Calculated properties

When thermal ALD of NiSi on Ni/Si-terminated NiSi(111) from Ni(dmap)2, then Si2Cl6, then H2 (doses: 10 Pa for 2 s then 100 Pa for 10 s then 100 Pa for 10 s, with 5 s purges, dmap: 1-dimethylamino-2-propoxide) is calculated with a mean-field microkinetic model on RPBE//rev-vdW-DF2 (worse than guessing on published processes) (remark: this model missed its lab check; the precursor already loosens a ligand as it lands; the model has no sink for the precursor's carbon, so any that stays limits growth; saturation is unsure, as dense layers rebuild the surface; self-limited growth, off the film's composition), the net Ni gain per ALD cycle at a substrate temperature of 400 °C is 3.1 atoms/nm².

When thermal (non-plasma) ALD of nickel on Ni(111): Ni(Me-amd)2 followed by H₂ (doses: 10 Pa for 2 s then 100 Pa for 10 s, with 5 s purges, Me-amd: N,N'-dimethylacetamidinate) is calculated with a mean-field microkinetic model on RPBE//rev-vdW-DF2 (worse than guessing on published processes) (remark: this model missed its lab check; the model has no sink for the precursor's carbon, so any that stays limits growth; no growth of Ni; that may be false, as this functional puts deposition too far uphill), the net Ni gain per ALD cycle at a substrate temperature of 100 °C is 0.00 atoms/nm², the net Ni gain per ALD cycle at a substrate temperature of 200 °C is 0.00 atoms/nm², the net Ni gain per ALD cycle at a substrate temperature of 300 °C is 0.00 atoms/nm² and the net Ni gain per ALD cycle at a substrate temperature of 400 °C is 0.00 atoms/nm².

When thermal ALD of NiSi2 on Si-terminated NiSi2(111) from Ni(EtCp)2, then SiHCl3, then H2 (doses: 10 Pa for 2 s then 100 Pa for 10 s then 100 Pa for 10 s, with 5 s purges) is calculated with a mean-field microkinetic model on optB88-vdW//rev-vdW-DF2 (worse than guessing on published processes) (remark: this model missed its lab check; growth from the precursor alone may be false; the model has no sink for the precursor's carbon, so any that stays limits growth; saturation is unsure, as dense layers rebuild the surface; unlimited, CVD-like growth from an endless supply of gas, off the film's composition), the net Ni gain per ALD cycle at a substrate temperature of 200 °C is 7.1 atoms/nm², the net Si gain per ALD cycle at a substrate temperature of 200 °C is 0.0062 atoms/nm², the net Ni gain per ALD cycle at a substrate temperature of 400 °C is 2000 atoms/nm² and the net Si gain per ALD cycle at a substrate temperature of 400 °C is 2.3 atoms/nm².

When thermal ALD of Ni₂Si on Ni-terminated δ-Ni₂Si(100) (b < a < c setting) using a Ni(PF₃)₄/SiHCl₃/H₂ pulse sequence (doses: 10 Pa for 2 s then 100 Pa for 10 s then 100 Pa for 10 s, with 5 s purges) is calculated with a mean-field microkinetic model on r2SCAN+rVV10//rev-vdW-DF2 (worse than guessing on published processes) (remark: this model missed its lab check; growth from the precursor alone may be false; unlimited, CVD-like growth from an endless supply of gas; not yet steady), the net Ni gain per ALD cycle at a substrate temperature of 200 °C is 2.1 atoms/nm² and the net Si gain per ALD cycle at a substrate temperature of 200 °C is 1.4 atoms/nm².